Simulation summary

formula	symmetry	functional	result
Ir₄NiW₅	No. 123	DFT-r2SCAN	W 5d PDOS at E_F (states/eV/W atom) 0.53; Ni 3d PDOS at E_F (states/eV/Ni atom) 0.89; Ir 5d PDOS at E_F (states/eV/Ir atom) 0.30
CoFe₄	No. 166	DFT-r2SCAN	imaginary part of the interband dielectric function at 0.5 eV 34; imaginary part of the interband dielectric function at 0.75 eV 28; imaginary part of the interband dielectric function at 1 eV 28; imaginary part of the interband dielectric function at 1.25 eV 25; imaginary part of the interband dielectric function at 1.5 eV 23; imaginary part of the interband dielectric function at 2 eV 19
Mg3In2Ga2	P-1	DFT-r2SCAN	G 16.4 GPa; E 44.0 GPa; Poisson's ratio 0.34; calculated density 4.84 g/cm^3; K 44.3 GPa; A^U 0.80
La₆Sb₅Sn	No. 12	r²SCAN+rVV10	barycentre of the filled part of the Sn 5p band referenced to the Fermi energy -0.68 eV; 5s-projected electron count per Sb site in the occupied bands 1.5; barycentre of the filled part of the Sb 5s band referenced to the Fermi energy -8.30 eV; 5p-projected electron count per Sb site in the occupied bands 3.8; barycentre of the filled part of the Sb 5p band referenced to the Fermi energy -1.51 eV
Co₃Ga₂Mg	No. 123	DFT-r2SCAN	Ga quadrupolar coupling constant C_Q (absolute value) 4.00 MHz; Ga NQR frequency ν_NQR (highest line) 2.01 MHz
C₉H₉BrN₂O₄	No. 2	r²SCAN+rVV10	effective mass m_n* for electrons 3° away from the c axis 4.2 m0; CB effective mass m_e* at 4° from the a* direction 18 m0
BeGeMgO₄	No. 82	DFT-HSE06	calculated band gap 5.83 eV
Ca2Ru2Ga	Immm	DFT-r2SCAN	imaginary part of the interband dielectric function at 3 eV 11; imaginary part of the interband dielectric function at 5 eV 4.0
Ru₂Sn₃Ti₃	No. 189	DFT-r2SCAN	mean imaginary part of the interband dielectric function from 800 to 2500 nm 44
Ca2Pt4ZnSn3	P-4m2	DFT-r2SCAN	real part of the dielectric constant at a wavelength of 633 nm -9.4; dielectric loss factor ε″ at 633 nm wavelength 9.7
Rb3Fe2Se4	Pnma	r²SCAN+rVV10	average Bader charge of Rb 0.80 e; average Bader charge of Fe 0.96 e; average Bader charge of Se -1.08 e
zinc-blende MnSe	F-43m	DFT-r2SCAN	magnetic moment per atom 0.00 μ_B/atom
AgS₃ScSn	No. 62	DFT-r2SCAN	3p-projected electron count per S site in the occupied bands 4.8; occupied S 3p band centre relative to the VBM -2.83 eV
Cs2MnP2Se6	P21/c	r²SCAN+rVV10	magnetic moment per atom 0.00 μ_B/atom
Cs₃O₂₁P₇Pb₂	No. 2	r²SCAN + spin-orbit coupling	r2SCAN band gap with spin-orbit coupling 4.79 eV
Co₂CuNNi	No. 123	DFT-r2SCAN	μ_Co 1.60 μB; μ_Ni 0.35 μB; μ_N 0.12 μB
CaEuFeNbO₆	No. 216	DFT-HSE06	calculated band gap 0.60 eV
HfNiO₆Tl₂	No. 146	r²SCAN+U	Hf quadrupolar coupling constant C_Q (absolute value) 301 MHz; Hf NQR frequency ν_NQR (highest line) 64.6 MHz
Al₂Cl₈Pb	No. 15	r²SCAN+rVV10	b-axis hole effective mass 3.4 m0; effective hole mass along a direction tilted 13° from the c axis 5.8 m0; effective mass of holes at 13° to the bc-plane normal 13 m0
Ca₄Pt₃	No. 166	DFT-r2SCAN	5d-projected electron count per Pt site in the occupied bands 9.5; barycentre of the filled part of the Pt 5d band referenced to the Fermi energy -2.90 eV
Y2Ni3PdSi4	P-4m2	DFT-r2SCAN	average Bader charge of Y 1.74 e; average Bader charge of Ni -0.83 e; average Bader charge of Pd -1.05 e; average Bader charge of Si 0.01 e
Sr2AuIn	P21/m	DFT-r2SCAN	minimum gold–indium bond distance d_min 2.85 Å; minimum strontium–gold bond distance d_min 3.36 Å
BFeMo	No. 63	DFT-r2SCAN	NN B–B separation 1.81 Å; minimum molybdenum–boron bond distance d_min 2.29 Å; minimum iron–boron bond distance d_min 2.34 Å
AgSrTe₃Y	No. 11	DFT-HSE06	calculated minimum direct band gap 1.29 eV; calculated E_g^SOC 1.04 eV; calculated smallest direct gap including spin–orbit coupling (SOC) 1.11 eV